Within DFT-PBE, tetragonal intermetallic CsAu2Bi2 (space group I4/mmm) is found to have a cell volume per atom of 32.5 Å3/atom. tetragonal Li2CuAlAs2 (lithium copper aluminum arsenide) (space group P-4m2) was studied in DFT-r2SCAN, where its cell volume per atom equals 16.5 Å3/atom.